At the r2SCAN+rVV10 level, HfCl4 adsorbed on a full inhibitor layer of 1,3-diisopropylimidazol-2-ylidene (bound by IiPr → IiPr*; 1.3 per nm²), less one molecule per cell, on clean Cu(111) (slab cell with a surface area of 1.48 nm²) shows a nearest-neighbour distance from the molecule's Cl to surface Cu of 2.40 Å, a nearest-neighbour distance from the molecule's Hf to surface Cu of 2.72 Å, a height of the precursor Hf atom above the topmost heavy atom of the undisturbed layer of -2.2 Å and a q_Bader of the adsorbed molecule of -0.35 e.